Simulation summary

At the r2SCAN meta-GGA level, a tellurium-for-oxygen substitution (TeO) in zinc(II) oxide (total magnetization (μB): 0 for q = +6, 1 for q = +5) (remark: the same atoms are lower as another defect; it has rearranged away from the named sites; one charge is never the lowest (negative U); an unsure charge correction; one vibration describes it poorly; from an extrapolated curve; such values missed their lab check) shows a Huang–Rhys factor in charge state +6, starting from the geometry of charge state +5 of 100 and a Huang–Rhys factor in charge state +5, starting from the geometry of charge state +6 of 100.